Relaxed structures from a DFT study of W on Si's site at the C core of the basal 90° Shockley partial in SiC (P63mc)

They can include metastable forms and reference structures, such as a clean host or a free molecule. Learned potentials proposed many of the starting structures, and made any amorphous part.

The defect in the dipole's cell (C448Si447W, net moment 2 μB), relaxed in r2SCAN:
896
Lattice="19.5527 -20.1928 -1.5565 17.7566 20.1928 1.5522 0 0 12.3107" pbc="T T T"
Si 8.949 -2.374 -0.166
C 8.885 -5.505 -0.064
C 17.578 -17.965 -0.014
Si 19.369 -17.342 -0.01
C 19.455 -15.449 -0.011
Si 15.939 -14.795 -0.011
Si 21.243 -14.824 -0.011
C 15.97 -12.905 -0.011
C 21.284 -12.921 -0.013
Si 14.206 -12.275 -0.012
Si 19.513 -12.289 -0.012
Si 24.853 -12.309 -0.019
C 14.205 -10.401 -0.012
C 19.523 -10.397 -0.011
C 24.866 -10.398 -0.014
Si 12.429 -9.788 -0.016
Si 17.745 -9.767 -0.011
Si 23.085 -9.756 -0.012
Si 28.433 -9.759 -0.015
C 12.413 -7.911 -0.023
C 17.724 -7.874 -0.009
C 23.078 -7.845 -0.009
C 28.442 -7.83 -0.008
Si 8.881 -7.353 -0.036
Si 14.179 -7.292 -0.006
Si 19.493 -7.242 -0.009
Si 24.859 -7.198 -0.008
Si 30.234 -7.205 -0.017
C 14.145 -5.423 0.005
C 19.441 -5.352 -0.006
C 24.831 -5.286 -0.003
C 30.26 -5.288 -0.021
Si 10.638 -4.891 0.007
Si 5.405 -4.813 -0.024
Si 15.887 -4.751 0
Si 21.206 -4.707 -0.008
Si 32.08 -4.689 -0.012
Si 26.62 -4.618 0.031
C 5.484 -2.926 -0.022
C 15.808 -2.858 0.019
C 21.092 -2.811 -0.01
C 32.162 -2.783 -0.017
Si 14.028 -2.252 0.028
Si 3.784 -2.238 0.008
Si 19.273 -2.198 -0.003
Si 24.644 -2.115 0.013
Si 30.374 -2.107 -0.029
C 13.781 -0.366 0.032
C 19.058 -0.313 -0.001
C 36.008 -0.303 -0.006
C 10.6 -3.071 0.116
C 26.565 -2.683 0.092
C 4.049 -0.346 0.07
Si 5.926 0.243 0.121
Si 11.988 0.253 0.091
Si 27.17 0.538 0.371
Si 9.393 0.215 1.217
C 8.045 -3.029 1.372
Si 25.079 0.535 1.404
C 8.967 2.104 1.419
C 20.23 -17.98 1.532
Si 22.038 -17.362 1.536
C 22.119 -15.465 1.529
C 16.806 -15.433 1.527
Si 23.92 -14.85 1.522
Si 18.585 -14.809 1.527
C 13.326 -12.883 1.528
C 18.624 -12.913 1.527
C 23.954 -12.938 1.522
Si 16.858 -12.283 1.527
Si 22.179 -12.295 1.526
C 11.55 -10.41 1.525
C 16.863 -10.401 1.527
C 22.192 -10.395 1.527
C 27.54 -10.407 1.523
Si 9.773 -9.807 1.523
Si 15.087 -9.781 1.529
Si 20.41 -9.763 1.528
Si 25.761 -9.754 1.525
C 9.766 -7.943 1.51
C 15.069 -7.9 1.53
C 20.394 -7.863 1.53
C 25.763 -7.831 1.53
Si 11.534 -7.33 1.528
Si 16.829 -7.26 1.531
Si 22.17 -7.226 1.53
Si 27.55 -7.187 1.535
C 6.252 -5.458 1.514
C 11.517 -5.473 1.537
C 16.782 -5.375 1.536
C 22.122 -5.331 1.532
C 27.558 -5.267 1.547
Si 8.023 -4.877 1.457
Si 13.247 -4.79 1.533
Si 18.535 -4.727 1.535
Si 23.895 -4.676 1.534
Si 29.385 -4.655 1.533
C 2.883 -2.871 1.539
C 18.428 -2.834 1.541
C 23.779 -2.781 1.536
C 29.455 -2.758 1.533
Si 6.354 -2.357 1.53
Si 21.943 -2.175 1.534
Si 33.115 -2.173 1.526
C 21.694 -0.293 1.531
C 33.358 -0.28 1.5
Si 19.895 0.328 1.542
Si 35.159 0.337 1.524
Si 29.925 0.395 1.524
C 19.726 2.221 1.543
Si 5.181 2.797 1.544
Si 10.754 2.768 1.522
Si 16.156 2.823 1.548
Si 21.469 2.865 1.54
Si 31.857 2.894 1.544
C 5.248 4.698 1.536
C 10.687 4.668 1.535
C 16.069 4.714 1.543
C 21.396 4.75 1.545
C 31.921 4.78 1.543
Si 7.056 5.31 1.509
Si 12.47 5.32 1.541
Si 17.839 5.356 1.543
Si 28.426 5.458 1.548
C 7.078 7.231 1.527
C 12.444 7.23 1.542
C 17.798 7.251 1.543
C 23.118 7.282 1.547
C 28.426 7.323 1.542
Si 10.655 7.856 1.539
Si 16.013 7.871 1.543
Si 21.341 7.887 1.544
Si 26.651 7.917 1.547
C 10.658 9.774 1.542
C 16.007 9.766 1.544
C 21.328 9.765 1.542
C 26.644 9.778 1.536
Si 14.229 10.403 1.544
Si 19.557 10.396 1.543
Si 24.867 10.383 1.539
C 14.251 12.31 1.547
C 19.57 12.287 1.544
C 24.865 12.25 1.533
Si 16.039 12.93 1.546
Si 21.345 12.898 1.541
C 16.094 14.824 1.548
C 21.386 14.78 1.541
Si 17.889 15.45 1.548
C 13.174 -2.895 1.55
Si 11.401 -2.292 1.568
Si 16.631 -2.215 1.553
Si 27.662 -2.092 1.608
C 11.149 -0.406 1.606
C 1.341 -0.317 1.55
C 16.395 -0.33 1.562
Si 3.147 0.303 1.567
Si 14.573 0.288 1.588
C 3.352 2.195 1.55
C 14.384 2.181 1.554
C 30.083 2.288 1.558
C 24.911 2.387 1.552
Si 26.662 2.992 1.602
C 26.665 4.847 1.573
Si 23.147 5.404 1.551
C 18.001 17.346 1.554
Si 16.253 17.995 1.551
C 28.155 -0.239 1.738
C 6.737 -0.522 1.759
C 8.268 -0.527 2.476
Si 8.8 -2.358 2.905
Si 8.883 -7.34 3.043
C 8.879 -5.478 3.017
Si 24.686 -2.119 3.045
C 24.412 -0.237 3.001
C 30.819 -0.249 3.015
Si 22.555 0.36 3.05
Si 7.94 2.724 2.975
C 7.953 4.646 3.028
C 17.574 -17.964 3.065
Si 19.365 -17.341 3.069
C 19.452 -15.448 3.067
Si 15.95 -14.783 3.067
Si 21.241 -14.822 3.066
C 15.978 -12.899 3.067
C 21.283 -12.921 3.065
Si 14.209 -12.28 3.068
Si 19.512 -12.289 3.066
Si 24.855 -12.311 3.059
C 14.209 -10.408 3.067
C 19.522 -10.397 3.067
C 24.868 -10.399 3.064
Si 12.434 -9.799 3.064
Si 17.744 -9.769 3.067
Si 23.086 -9.756 3.066
Si 28.433 -9.759 3.065
C 12.423 -7.932 3.059
C 17.724 -7.877 3.069
C 23.079 -7.845 3.068
C 28.442 -7.83 3.074
Si 14.178 -7.287 3.064
Si 19.493 -7.243 3.07
Si 24.86 -7.199 3.069
Si 30.235 -7.205 3.076
C 14.139 -5.409 3.067
C 19.441 -5.354 3.073
C 24.834 -5.289 3.07
C 30.262 -5.288 3.084
Si 5.403 -4.819 3.063
Si 10.62 -4.83 3.051
Si 15.881 -4.748 3.073
Si 21.205 -4.708 3.072
Si 32.087 -4.697 3.074
Si 26.623 -4.62 3.076
C 5.481 -2.941 3.073
C 10.57 -2.934 3.074
C 15.78 -2.854 3.082
C 21.088 -2.816 3.073
C 32.181 -2.802 3.078
C 26.574 -2.688 3.079
Si 3.774 -2.247 3.08
Si 13.989 -2.247 3.092
Si 19.274 -2.199 3.078
Si 30.412 -2.111 3.07
C 13.701 -0.364 3.144
C 3.966 -0.349 3.11
C 19.049 -0.315 3.075
C 35.997 -0.302 3.074
Si 5.76 0.242 3.146
Si 0.5 0.322 3.092
Si 17.25 0.313 3.089
Si 32.562 0.361 3.052
C 6.066 2.133 3.068
C 11.664 2.129 3.093
C 17.072 2.206 3.084
C 22.355 2.247 3.082
C 32.71 2.255 3.076
C 27.526 2.377 3.148
Si 13.455 2.787 3.093
Si 18.827 2.844 3.08
Si 24.071 2.93 3.101
Si 34.485 2.871 3.076
Si 29.276 2.999 3.093
C 13.378 4.685 3.082
C 18.742 4.731 3.081
C 24.031 4.801 3.101
C 29.3 4.851 3.082
Si 9.758 5.284 3.067
Si 15.158 5.337 3.083
Si 20.501 5.374 3.083
Si 25.783 5.445 3.107
Si 31.07 5.436 3.081
C 9.758 7.212 3.076
C 15.122 7.241 3.082
C 20.463 7.263 3.082
C 25.77 7.312 3.09
Si 7.978 7.865 3.07
Si 13.333 7.863 3.082
Si 18.683 7.879 3.082
Si 23.994 7.904 3.085
Si 29.311 7.919 3.081
C 13.332 9.769 3.083
C 18.671 9.765 3.082
C 23.983 9.77 3.079
Si 11.553 10.421 3.082
Si 16.898 10.4 3.083
Si 22.21 10.39 3.08
C 11.568 12.344 3.085
C 16.917 12.298 3.084
C 22.215 12.27 3.079
Si 18.698 12.918 3.083
Si 23.988 12.867 3.072
Si 13.366 12.952 3.084
C 18.75 14.808 3.085
C 13.41 14.852 3.085
Si 20.535 15.427 3.083
Si 15.22 15.467 3.086
C 15.325 17.366 3.087
Si 18.906 17.979 3.093
Si 11.821 0.231 3.196
Si 27.875 0.565 3.443
Si 8.333 0.215 4.295
C 8.045 -3.007 4.489
Si 29.969 0.54 4.473
C 8.794 2.083 4.505
C 20.229 -17.978 4.607
Si 22.035 -17.358 4.61
C 22.118 -15.464 4.603
C 16.804 -15.435 4.606
Si 18.584 -14.81 4.607
Si 23.919 -14.848 4.597
C 13.323 -12.891 4.607
C 18.624 -12.914 4.606
C 23.954 -12.937 4.597
Si 16.858 -12.283 4.607
Si 22.179 -12.295 4.603
C 11.55 -10.413 4.602
C 16.862 -10.4 4.607
C 22.193 -10.395 4.605
C 27.539 -10.408 4.6
Si 9.774 -9.81 4.597
Si 15.087 -9.777 4.605
Si 20.411 -9.762 4.606
Si 25.761 -9.753 4.604
C 9.767 -7.946 4.582
C 15.067 -7.894 4.604
C 20.397 -7.861 4.607
C 25.762 -7.829 4.608
Si 11.532 -7.327 4.587
Si 16.828 -7.258 4.607
Si 22.173 -7.223 4.608
Si 27.545 -7.178 4.614
C 6.253 -5.463 4.594
C 11.511 -5.463 4.578
C 16.778 -5.373 4.61
C 22.13 -5.326 4.609
C 27.535 -5.243 4.626
Si 8.016 -4.868 4.551
Si 13.252 -4.8 4.604
Si 18.532 -4.727 4.611
Si 23.907 -4.669 4.607
Si 29.339 -4.604 4.609
C 2.878 -2.866 4.617
C 13.185 -2.918 4.616
C 18.419 -2.834 4.615
C 23.815 -2.766 4.6
C 29.337 -2.63 4.605
Si 11.417 -2.359 4.62
Si 6.364 -2.299 4.605
Si 16.619 -2.217 4.619
Si 21.957 -2.172 4.604
Si 33.126 -2.174 4.609
C 1.354 -0.317 4.64
C 16.408 -0.33 4.626
C 21.696 -0.293 4.581
C 33.359 -0.282 4.607
Si 14.598 0.289 4.644
Si 19.895 0.329 4.603
Si 35.157 0.337 4.617
Si 25.119 0.387 4.6
C 3.365 2.19 4.634
C 14.4 2.183 4.626
C 19.722 2.221 4.618
C 24.958 2.285 4.633
C 30.14 2.391 4.621
Si 10.683 2.69 4.602
Si 5.2 2.784 4.628
Si 16.163 2.826 4.623
Si 21.463 2.866 4.618
Si 31.891 2.936 4.617
C 10.654 4.624 4.612
C 5.255 4.689 4.616
C 16.073 4.716 4.621
C 21.394 4.751 4.621
C 26.662 4.834 4.649
C 31.941 4.808 4.618
Si 7.063 5.297 4.589
Si 12.452 5.298 4.618
Si 17.841 5.357 4.621
Si 23.141 5.417 4.627
Si 28.426 5.447 4.631
C 7.08 7.224 4.605
C 12.436 7.218 4.619
C 17.8 7.252 4.621
C 23.114 7.291 4.624
C 28.426 7.316 4.622
Si 10.652 7.857 4.616
Si 16.014 7.871 4.62
Si 21.339 7.89 4.621
Si 26.651 7.914 4.626
C 10.658 9.775 4.619
C 16.007 9.766 4.621
C 21.326 9.767 4.619
C 26.644 9.774 4.615
Si 14.229 10.406 4.621
Si 19.556 10.396 4.621
Si 24.868 10.385 4.616
C 14.25 12.312 4.623
C 19.569 12.286 4.621
C 24.867 12.255 4.61
Si 16.039 12.931 4.623
Si 21.344 12.897 4.619
C 16.093 14.825 4.624
C 21.383 14.778 4.62
Si 17.888 15.451 4.625
C 17.998 17.349 4.63
Si 16.249 17.995 4.628
Si 27.381 -2.064 4.674
C 6.586 -0.402 4.688
Si 3.173 0.299 4.665
Si 26.669 2.973 4.676
C 11.025 -0.529 4.839
C 26.894 -0.232 4.799
C 9.48 -0.554 5.51
Si 8.965 -2.388 5.957
C 17.578 -17.965 6.141
Si 19.369 -17.342 6.146
C 19.455 -15.449 6.145
Si 15.939 -14.796 6.144
Si 21.243 -14.824 6.144
C 15.971 -12.906 6.144
C 21.285 -12.921 6.143
Si 14.207 -12.278 6.143
Si 19.513 -12.289 6.144
Si 24.853 -12.309 6.136
C 14.207 -10.405 6.142
C 19.523 -10.397 6.144
C 24.867 -10.398 6.142
Si 12.432 -9.795 6.139
Si 17.745 -9.767 6.144
Si 23.085 -9.756 6.144
Si 28.433 -9.76 6.14
C 12.416 -7.923 6.132
C 17.725 -7.875 6.145
C 23.078 -7.845 6.147
C 28.442 -7.83 6.147
Si 8.883 -7.355 6.117
Si 14.175 -7.286 6.142
Si 19.494 -7.242 6.146
Si 24.86 -7.198 6.148
Si 30.234 -7.205 6.139
C 8.888 -5.505 6.087
C 14.135 -5.408 6.146
C 19.443 -5.352 6.147
C 30.26 -5.288 6.135
Si 10.645 -4.891 6.125
Si 5.399 -4.813 6.129
Si 15.88 -4.75 6.149
Si 21.207 -4.707 6.147
Si 32.08 -4.689 6.144
C 10.646 -3.061 6.113
C 5.468 -2.927 6.125
C 21.094 -2.811 6.144
C 32.162 -2.783 6.139
Si 19.276 -2.197 6.149
Si 30.374 -2.107 6.127
C 24.235 -0.261 6.105
C 36.008 -0.303 6.149
C 30.641 -0.216 6.079
Si 22.491 0.351 6.13
Si 32.495 0.371 6.124
C 11.69 2.127 6.143
Si 7.951 2.725 6.092
C 7.957 4.647 6.127
Si 9.758 5.286 6.146
Si 7.978 7.865 6.147
C 24.832 -5.286 6.153
Si 26.62 -4.618 6.187
C 15.781 -2.858 6.156
C 26.566 -2.683 6.247
Si 13.995 -2.254 6.159
Si 3.774 -2.237 6.16
Si 24.645 -2.115 6.168
C 13.785 -0.365 6.185
C 4.045 -0.345 6.224
C 19.059 -0.312 6.153
Si 11.991 0.237 6.228
Si 0.495 0.323 6.166
Si 17.245 0.313 6.167
C 6.096 2.142 6.183
C 17.07 2.205 6.164
C 22.346 2.246 6.153
C 32.698 2.256 6.155
C 27.514 2.354 6.227
Si 13.467 2.798 6.155
Si 18.827 2.842 6.16
Si 24.066 2.934 6.155
Si 29.268 2.947 6.176
Si 34.481 2.867 6.158
C 13.383 4.691 6.157
C 18.742 4.729 6.16
C 24.028 4.803 6.159
C 29.293 4.82 6.168
Si 15.161 5.34 6.158
Si 20.501 5.373 6.161
Si 25.782 5.442 6.181
Si 31.063 5.424 6.16
C 9.759 7.213 6.153
C 15.124 7.241 6.159
C 20.463 7.262 6.16
C 25.769 7.309 6.166
Si 13.334 7.861 6.157
Si 18.683 7.878 6.16
Si 23.993 7.903 6.162
Si 29.311 7.918 6.159
C 13.334 9.766 6.158
C 18.671 9.765 6.16
C 23.983 9.77 6.156
Si 11.555 10.416 6.159
Si 16.897 10.399 6.16
Si 22.21 10.389 6.158
C 11.574 12.333 6.163
C 16.916 12.298 6.162
C 22.215 12.269 6.156
Si 13.368 12.949 6.164
Si 18.697 12.918 6.16
Si 23.989 12.865 6.151
C 13.416 14.848 6.167
C 18.748 14.808 6.162
Si 20.532 15.43 6.161
Si 15.223 15.466 6.165
C 15.332 17.364 6.168
Si 18.904 17.98 6.172
Si 5.922 0.246 6.276
Si 27.17 0.538 6.527
Si 9.4 0.206 7.354
C 8.028 -3.032 7.484
Si 8.016 -4.879 7.601
Si 11.392 -2.304 7.625
Si 25.079 0.535 7.56
C 8.967 2.098 7.569
C 20.23 -17.98 7.688
C 22.119 -15.466 7.685
C 16.806 -15.433 7.682
Si 23.92 -14.851 7.678
Si 18.585 -14.809 7.682
C 13.326 -12.883 7.683
C 18.624 -12.913 7.682
C 23.954 -12.939 7.677
Si 16.858 -12.283 7.682
Si 22.179 -12.295 7.681
C 11.55 -10.41 7.681
C 16.862 -10.4 7.682
C 22.192 -10.395 7.683
C 27.54 -10.407 7.679
Si 9.772 -9.809 7.677
Si 15.087 -9.781 7.68
Si 20.41 -9.763 7.684
Si 25.761 -9.754 7.681
C 9.765 -7.946 7.663
C 15.069 -7.9 7.677
C 20.394 -7.863 7.685
C 25.763 -7.832 7.685
Si 11.533 -7.334 7.673
Si 16.829 -7.26 7.682
Si 22.17 -7.226 7.685
Si 27.55 -7.187 7.69
C 6.247 -5.46 7.666
C 11.515 -5.479 7.668
C 16.781 -5.375 7.684
C 22.122 -5.331 7.687
C 27.558 -5.267 7.703
Si 13.244 -4.793 7.684
Si 18.535 -4.727 7.685
Si 23.895 -4.676 7.69
Si 29.385 -4.655 7.688
C 2.881 -2.871 7.695
C 13.169 -2.898 7.698
C 18.428 -2.834 7.685
C 23.779 -2.781 7.692
C 29.455 -2.758 7.689
Si 6.344 -2.355 7.665
Si 16.63 -2.216 7.689
Si 21.943 -2.175 7.689
Si 33.115 -2.173 7.682
C 11.151 -0.416 7.746
C 1.339 -0.317 7.705
C 16.396 -0.331 7.713
C 21.694 -0.293 7.687
C 33.359 -0.281 7.656
Si 3.145 0.303 7.721
Si 14.571 0.286 7.74
Si 19.895 0.328 7.697
Si 35.159 0.336 7.679
Si 29.925 0.395 7.68
C 3.351 2.195 7.706
C 14.384 2.179 7.707
C 19.726 2.221 7.698
C 30.083 2.288 7.714
C 24.911 2.387 7.707
Si 5.18 2.798 7.699
Si 10.754 2.762 7.672
Si 16.155 2.822 7.702
Si 21.469 2.865 7.696
Si 31.857 2.894 7.699
C 5.248 4.699 7.691
C 10.687 4.664 7.687
C 16.068 4.713 7.699
C 21.396 4.749 7.701
C 26.665 4.847 7.729
C 31.921 4.779 7.698
Si 7.056 5.309 7.665
Si 12.47 5.318 7.696
Si 17.838 5.356 7.698
Si 23.147 5.404 7.706
Si 28.426 5.458 7.703
C 7.078 7.231 7.683
C 12.444 7.229 7.697
C 17.798 7.251 7.698
C 23.118 7.282 7.702
C 28.426 7.322 7.698
Si 10.655 7.856 7.694
Si 16.013 7.871 7.699
Si 21.341 7.887 7.699
Si 26.651 7.915 7.703
C 10.658 9.774 7.698
C 16.007 9.765 7.699
C 21.328 9.764 7.697
C 26.643 9.775 7.692
Si 14.229 10.403 7.699
Si 19.557 10.396 7.698
Si 24.867 10.382 7.694
C 24.865 12.25 7.688
C 14.25 12.309 7.702
C 19.569 12.286 7.698
Si 16.039 12.93 7.701
Si 21.344 12.898 7.695
C 16.093 14.824 7.704
C 21.382 14.779 7.695
Si 17.888 15.45 7.703
C 17.999 17.346 7.71
Si 16.252 17.995 7.707
Si 27.662 -2.092 7.763
Si 26.662 2.991 7.758
C 6.728 -0.521 7.907
C 28.156 -0.239 7.893
C 8.261 -0.527 8.616
C 10.483 -2.995 9.04
Si 8.76 -2.359 9.016
Si 7.942 2.721 9.127
C 17.574 -17.964 9.221
Si 19.366 -17.341 9.224
C 19.452 -15.448 9.222
Si 15.949 -14.782 9.222
Si 21.241 -14.823 9.221
C 15.977 -12.897 9.222
C 21.283 -12.921 9.22
Si 14.209 -12.277 9.223
Si 19.512 -12.289 9.222
Si 24.856 -12.311 9.214
C 14.207 -10.404 9.221
C 19.522 -10.397 9.223
C 24.868 -10.399 9.22
Si 12.432 -9.793 9.22
Si 17.744 -9.768 9.222
Si 23.086 -9.756 9.222
Si 28.433 -9.759 9.22
C 12.419 -7.921 9.215
C 17.723 -7.876 9.223
C 23.078 -7.845 9.224
C 28.442 -7.83 9.23
Si 8.875 -7.348 9.196
Si 14.181 -7.293 9.213
Si 19.492 -7.243 9.224
Si 24.86 -7.199 9.224
Si 30.235 -7.205 9.231
C 8.863 -5.493 9.166
C 14.148 -5.422 9.209
C 19.439 -5.353 9.226
C 24.834 -5.289 9.225
C 30.262 -5.288 9.24
Si 10.597 -4.852 9.161
Si 5.405 -4.819 9.217
Si 15.887 -4.75 9.221
Si 21.203 -4.708 9.226
Si 32.087 -4.697 9.23
Si 26.623 -4.62 9.231
C 5.489 -2.941 9.224
C 15.806 -2.856 9.219
C 21.086 -2.816 9.227
C 32.181 -2.802 9.234
C 26.573 -2.688 9.234
Si 3.777 -2.248 9.234
Si 14.021 -2.248 9.229
Si 19.27 -2.2 9.229
Si 24.685 -2.119 9.2
Si 30.412 -2.111 9.225
C 19.048 -0.316 9.229
C 35.998 -0.302 9.23
C 24.411 -0.237 9.157
C 30.819 -0.249 9.17
Si 0.5 0.321 9.248
Si 17.248 0.31 9.243
Si 22.555 0.36 9.205
Si 32.562 0.361 9.207
C 6.066 2.132 9.222
C 11.666 2.13 9.237
C 17.071 2.204 9.239
C 22.355 2.247 9.237
C 32.71 2.255 9.232
Si 2.486 2.831 9.248
Si 13.454 2.785 9.245
Si 18.825 2.843 9.235
Si 34.485 2.871 9.232
Si 29.276 2.999 9.248
C 7.954 4.644 9.182
C 13.379 4.684 9.237
C 18.741 4.73 9.237
C 29.3 4.851 9.238
Si 9.759 5.281 9.222
Si 15.158 5.337 9.239
Si 20.5 5.374 9.238
Si 31.07 5.436 9.237
C 9.758 7.21 9.231
C 15.123 7.24 9.238
C 20.463 7.262 9.238
C 25.77 7.311 9.246
Si 7.978 7.864 9.226
Si 13.333 7.862 9.238
Si 18.683 7.878 9.237
Si 23.993 7.903 9.24
Si 29.311 7.919 9.237
C 13.332 9.768 9.239
C 18.671 9.765 9.237
C 23.982 9.769 9.233
Si 11.553 10.42 9.237
Si 16.898 10.4 9.238
Si 22.209 10.389 9.235
C 11.568 12.344 9.241
C 16.917 12.298 9.239
C 22.213 12.269 9.233
Si 18.698 12.918 9.238
Si 23.986 12.865 9.226
Si 13.366 12.952 9.239
C 18.75 14.807 9.241
C 13.41 14.852 9.24
Si 20.534 15.427 9.238
Si 15.22 15.467 9.242
C 15.325 17.366 9.244
Si 18.905 17.979 9.249
C 13.699 -0.369 9.299
C 3.963 -0.35 9.263
Si 5.754 0.242 9.297
Si 11.809 0.223 9.35
C 27.526 2.377 9.304
Si 24.071 2.93 9.257
C 24.031 4.801 9.256
Si 25.783 5.445 9.262
Si 27.875 0.565 9.599
Si 8.321 0.218 10.449
C 8.061 -3.002 10.645
Si 29.969 0.54 10.628
C 9.768 -7.938 10.737
Si 11.529 -7.306 10.742
C 6.256 -5.461 10.75
C 11.51 -5.412 10.732
Si 8.021 -4.867 10.707
W 11.425 -2.412 10.713
C 21.695 -0.293 10.736
C 8.795 2.083 10.658
Si 7.064 5.295 10.744
C 20.229 -17.978 10.762
Si 22.036 -17.359 10.766
C 22.119 -15.464 10.759
C 16.804 -15.434 10.761
Si 18.584 -14.81 10.762
Si 23.919 -14.849 10.752
C 13.323 -12.889 10.762
C 18.624 -12.914 10.761
C 23.954 -12.938 10.753
Si 16.858 -12.282 10.762
Si 22.179 -12.295 10.758
C 11.55 -10.409 10.758
C 16.862 -10.399 10.762
C 22.192 -10.394 10.76
C 27.539 -10.409 10.755
Si 9.775 -9.805 10.753
Si 15.087 -9.777 10.76
Si 20.411 -9.761 10.761
Si 25.761 -9.753 10.759
C 15.066 -7.894 10.76
C 20.395 -7.861 10.763
C 25.762 -7.83 10.764
Si 16.828 -7.258 10.762
Si 22.172 -7.223 10.763
Si 27.545 -7.178 10.769
C 16.777 -5.372 10.766
C 22.129 -5.326 10.764
C 27.535 -5.243 10.781
Si 13.296 -4.826 10.762
Si 18.532 -4.727 10.766
Si 23.906 -4.669 10.763
Si 29.339 -4.604 10.765
C 13.352 -2.978 10.779
C 2.885 -2.866 10.775
C 18.421 -2.835 10.77
C 23.813 -2.766 10.755
C 29.337 -2.63 10.761
Si 6.37 -2.299 10.76
Si 16.622 -2.22 10.774
Si 21.954 -2.173 10.759
Si 33.126 -2.174 10.764
Si 27.381 -2.064 10.829
C 6.578 -0.403 10.838
C 1.355 -0.317 10.796
C 16.405 -0.334 10.781
C 33.359 -0.282 10.762
Si 3.174 0.298 10.821
Si 14.594 0.286 10.799
Si 19.893 0.327 10.758
Si 35.157 0.337 10.772
Si 25.119 0.387 10.756
C 3.366 2.189 10.79
C 14.397 2.181 10.781
C 19.72 2.22 10.773
C 24.958 2.285 10.788
C 30.141 2.391 10.777
Si 10.687 2.684 10.756
Si 5.201 2.783 10.783
Si 16.161 2.824 10.778
Si 21.462 2.865 10.773
Si 31.891 2.937 10.773
Si 26.669 2.973 10.831
C 10.655 4.621 10.767
C 5.256 4.688 10.771
C 16.073 4.715 10.776
C 21.393 4.751 10.777
C 26.663 4.834 10.804
C 31.941 4.809 10.774
Si 12.453 5.298 10.773
Si 17.841 5.357 10.776
Si 23.14 5.416 10.782
Si 28.426 5.448 10.786
C 7.081 7.223 10.76
C 12.436 7.218 10.774
C 17.8 7.252 10.776
C 23.114 7.29 10.779
C 28.426 7.316 10.778
Si 10.653 7.856 10.771
Si 16.015 7.872 10.776
Si 21.339 7.89 10.777
Si 26.651 7.915 10.782
C 10.658 9.774 10.774
C 16.007 9.766 10.776
C 21.326 9.767 10.775
C 26.644 9.776 10.771
Si 14.23 10.406 10.776
Si 19.556 10.396 10.776
Si 24.866 10.382 10.771
C 24.862 12.25 10.765
C 14.25 12.312 10.778
C 19.569 12.286 10.777
Si 16.039 12.931 10.778
Si 21.344 12.897 10.774
C 16.093 14.825 10.78
C 21.385 14.778 10.775
Si 17.889 15.451 10.781
C 17.999 17.349 10.787
Si 16.25 17.995 10.784
C 10.976 -0.442 11.018
C 26.894 -0.232 10.955
C 9.443 -0.536 11.695
C 30.641 -0.216 12.235
Si 7.953 2.725 12.248
C 24.234 -0.261 12.26
Si 0.496 0.323 12.322
Si 17.243 0.31 12.323
Si 22.49 0.351 12.286
Si 32.495 0.371 12.28
C 6.098 2.14 12.339
C 11.694 2.143 12.31
C 17.068 2.203 12.319
C 22.346 2.246 12.308
C 32.698 2.257 12.31
Si 13.469 2.803 12.313
Si 18.825 2.841 12.315
Si 24.065 2.934 12.31
Si 29.268 2.947 12.331
Si 34.48 2.868 12.313
C 7.958 4.647 12.282
C 13.385 4.695 12.313
C 18.741 4.729 12.315
C 24.028 4.803 12.314
C 29.293 4.82 12.324
Si 9.76 5.285 12.301
Si 15.162 5.342 12.313
Si 20.501 5.372 12.316
Si 25.782 5.443 12.336
Si 31.063 5.425 12.315
C 9.759 7.213 12.308
C 15.125 7.243 12.314
C 20.463 7.262 12.316
C 25.769 7.31 12.322
Si 7.978 7.864 12.303
Si 13.335 7.861 12.312
Si 18.683 7.878 12.315
Si 23.993 7.902 12.318
Si 29.31 7.92 12.314
C 13.334 9.767 12.314
C 18.671 9.765 12.315
C 23.982 9.769 12.312
Si 11.555 10.416 12.314
Si 16.898 10.4 12.316
Si 22.21 10.39 12.313
C 11.574 12.333 12.318
C 16.917 12.298 12.317
C 22.215 12.27 12.312
Si 13.368 12.949 12.319
Si 18.698 12.918 12.316
Si 23.989 12.866 12.306
C 13.416 14.848 12.322
C 18.75 14.809 12.318
Si 20.536 15.43 12.317
Si 15.223 15.466 12.321
C 15.332 17.364 12.324
Si 18.908 17.98 12.329
C 27.515 2.354 12.383
